crystal  space group  functional  remark  E_f [eV/atom]
Au1 Ni5 Sn2  Amm2  optB88-vdW  doubtful: it includes the strain energy of another functional's geometry  0.02
Au1 Cu1 Zn1 Zr1  F-43m  DFT-PBEsol  -  -0.36